Al(CH$_{3}$CH(CH$_{3}$)O)I fragment adsorbed on the aluminum-terminated (110) surface of Al$_{3}$Ti; rev-vdW-DF2; shortest bond from adsorbate Al to surface Ti: 2.60 Å; shortest bond from adsorbate Al to surface Al: 2.78 Å; shortest bond from adsorbate O to surface Al: 1.92 Å; C-C bond length within the adsorbate: 1.52 Å; Al-O bond length within the adsorbate: 1.85 Å; C-O bond length within the adsorbate: 1.47 Å
Al(CH3CH(CH2)CH3)Cl adsorbed on Al-terminated γ-TiAl(110); rev-vdW-DF2; shortest bond from adsorbate Al to surface Ti: 2.67 Å; shortest bond from adsorbate Al to surface Al: 2.85 Å; shortest bond from adsorbate Cl to surface Al: 2.37 Å; Al-C bond length within the adsorbate: 2.00 Å; longest C-C bond length within the adsorbate: 1.54 Å; Al-Cl bond length within the adsorbate: 2.42 Å